[r2SCAN] Al2Zn2Cu7 (Imm2): Drude plasma frequency = 6.48 eV, Fermi-surface rms average of v_F = 9.09 ×10⁵ m/s, λ × ρ_0 = 11.2 ×10⁻¹⁶ Ω m², lowest plasma frequency ω_p = 5.25 eV, ω_p,max = 7.50 eV, electrical resistivity times electron mean free path (ρ·λ) for transport along the best axis = 8.74 ×10⁻¹⁶ Ω m²
[r2SCAN+rVV10] AlLa2Sb4 (P-4m2): enthalpy of formation = -0.92 eV per atom